Calculated properties

| formula | space group | system | functional | remark | result |
|---|---|---|---|---|---|
| CrAl7 | Fm-3m | Cr_Al[0] (next to 12 Al), 32 atoms per supercell | PBEsol | doubtful | total magnetization of the cell 12.44 μ_B |
| ordered Hg0.4Zn0.6Se0.4Te0.6(11-20) surface | R3m | 8.6 Å thick | PBEsol+U | doubtful: it includes the strain energy of another functional's geometry | surface energy 0.27 J m⁻² |
| RbICl(100) surface | P-1 | 4.6 Å thick | LDA | doubtful: it includes the strain energy of another functional's geometry | surface energy 0.18 J m⁻² |
| In4Al3P2As5 | Cm | V_Al[0] (next to 1 As and 3 P), 56 atoms per supercell | r2SCAN | - | average outward movement of the atoms coordinating the defect site -0.554 Å; max. displacement of host atoms 2.214 Å |
| NiTeO4 | P-1 | V_O[0] (next to 2 Ni and 1 Te), 36 atoms per supercell | PBEsol | doubtful: it relaxed to a cell whose proportions differ from the given one's by over 8% | calculated width of the largest electronic gap close to E_F 0.308 eV; calculated ε(lowest unoccupied) − ε(highest occupied) 0.308 eV |
| Ca8CuNi3 | Pm | - | PET-OMat-S (machine-learned potential) | - | cell volume per atom 28.9 Å3/atom |
| Sr2ZnPBi | P21/m | - | HSE06 | - | calculated min. direct gap 0.782 eV |
| Co5Ge | Cmmm | V_Co[0] (site 3 of 3), supercell of 36 atoms, under cobalt-rich conditions | HSE06 | doubtful: it includes the strain energy of another functional's geometry | E_f 1.25 eV |